Computed values

Task: estimate the revPBE result for AgAl3 (No. 221).
Answer: density of states N(E) averaged over approximately EF ± 0.2 eV 0.342 states/eV per atom and mean Fermi speed 12.93 10⁵ m/s

Q: What does GW (G₀W₀@PBE) give for tetragonal lead titanate (No. 99) (+2.4% uniaxial strain along [100], other dimensions held)?
A: The theoretical electronic band gap is 3.59 eV.

Q: What does LDA give for CrFeAs2 (P-3m1)?
A: The net magnetization is 0.62 μB/atom.

Q: What does optB88-vdW give for Al2As2GaP (No. 156)?
A: The theoretical electronic band gap is 1.20 eV.

Q: What does LDA give for Mg3Zn5O8 (Pm)?
A: The shortest bond length from O to its first coordination sphere is 1.939 Å and the maximum distance from O to its first-shell neighbors is 1.972 Å.

Task: estimate the rSCAN result for CuGeIn2O6 (No. 187).
Answer: density of states N(E) averaged over approximately EF ± 0.2 eV 0.081 states/eV per atom, near-EF spin polarization -46.91 % and maximum site-projected spin moment 0.732 Bohr magnetons

Task: estimate the PBE+D3(BJ) result for CdCl4Hg (No. 12).
Answer: crystal density 4.914 g/cm^3, average nearest-neighbour interatomic distance 2.662 Å, lattice constant a 11.90 Å, unit-cell parameter b 3.892 Å, length of lattice vector c 6.757 Å and cell angle beta (conventional cell) 100.8 degrees

Q: What does PBE give for zirconium nitride fluoride (No. 215) (remark: doubtful: it includes the strain energy of another functional's geometry)?
A: The energy per atom referenced to the F-43m atomic arrangement is -141.2 meV atom⁻¹.

Task: estimate the PBE+D3(BJ) result for O2SnZn (No. 99).
Answer: mean atomic volume 16.8 Å3/atom

Task: estimate the PBE+U result for EuPt4Sn4 (No. 194).
Answer: lattice constant a 4.549 Å and length of lattice vector c 22.75 Å

Task: estimate the r2SCAN result for CGe4Si5 (No. 160) (+3% uniaxial strain along [1-100], other dimensions held).
Answer: average nearest-neighbour interatomic distance 2.277 Å, shortest bond length from C to its first coordination sphere 2.019 Å and maximum distance from C to its first-shell neighbors 2.393 Å

Task: estimate the PET-OMAD-S (machine-learned potential) result for 3C-silicon carbide (+2.25% biaxial strain in the (110) plane).
Answer: strain energy 16.66 meV atom⁻¹ and average in-plane stress (σxx + σyy)/2 (tensile > 0) 11.11 GPa

Q: What does PBE give for Li2MoO6Ti (No. 123) (at 20 GPa)?
A: The lattice constant a is 3.739 Å, the length of lattice vector c is 7.486 Å, the crystal density is 4.025 g/cm^3, the average nearest-neighbour interatomic distance is 1.938 Å, the shortest bond length from Li to its first coordination sphere is 2.257 Å and the maximum distance from Li to its first-shell neighbors is 2.257 Å.

Q: What does HSE06@PBE give for Mo3Se8W (No. 25) (-1.5% biaxial strain in the (010) plane)?
A: The theoretical minimum direct energy gap is 1.494 eV.

Task: estimate the PBEsol result for Mo4N6TiZr (No. 164) (+0.75% biaxial strain in the (0001) plane).
Answer: density of states N(E) averaged over approximately EF ± 0.4 eV 0.375 states/eV per atom, strain energy 2.171 meV atom⁻¹ and average in-plane stress (σxx + σyy)/2 (tensile > 0) 4.663 GPa

Task: estimate the PET-OMAD-S (machine-learned potential) result for CdPPbSb (No. 160) (remark: without LO-TO splitting).
Answer: highest optical phonon frequency at Γ 263 cm⁻¹

Q: What does PBE give for MoN2W (No. 25) (-3% biaxial strain in the (100) plane)?
A: The lattice constant a is 2.934 Å, the unit-cell parameter b is 2.791 Å, the length of lattice vector c is 4.831 Å, the crystal density is 12.92 g/cm^3, the average nearest-neighbour interatomic distance is 2.143 Å and the shortest bond length from N to its first coordination sphere is 2.118 Å.

Q: What does PBE give for Co4Ti4Ge7 (I4/mmm)?
A: The lattice constant a is 12.88 Å and the length of lattice vector c is 5.094 Å.

Task: estimate the PBEsol result for HfN2Zr (No. 12).
Answer: shortest bond length from Zr to its first coordination sphere 2.267 Å and maximum distance from Zr to its first-shell neighbors 2.287 Å

Task: estimate the HSE06@PBE result for CaLa2S4 (I-42d) (+2% biaxial strain in the (001) plane, other dimensions held).
Answer: theoretical electronic band gap 3.26 eV
Experiment gives unstrained CaLa2S4 (Th3P4 type, I-43d) a band gap of 2.7 eV (powder).

Q: What does PBEsol give for Al2O6SrZr (No. 123) (at 6 GPa)?
A: The lattice constant a is 3.647 Å, the length of lattice vector c is 7.308 Å, the crystal density is 5.618 g/cm^3, the average nearest-neighbour interatomic distance is 1.962 Å, the shortest bond length from Al to its first coordination sphere is 1.810 Å and the maximum distance from Al to its first-shell neighbors is 1.844 Å.

Task: estimate the MACE-MPA-0 (machine-learned potential) result for AsBiFe2K (No. 107) (+2.25% biaxial strain in the (100) plane, other dimensions held).
Answer: strain energy 4.207 meV atom⁻¹ and average in-plane stress (σxx + σyy)/2 (tensile > 0) 1.310 GPa

Q: What does r2SCAN give for HfO8Si2W (No. 44) (+2% biaxial strain in the (001) plane) (remark: doubtful)?
A: The strain energy is 10.38 meV atom⁻¹.

Task: estimate the PBEsol+SOC result for rocksalt indium arsenide (No. 225).
Answer: density of states N(E) averaged over approximately EF ± 0.2 eV 0.571 states/eV per atom and mean Fermi speed 8.015 10⁵ m/s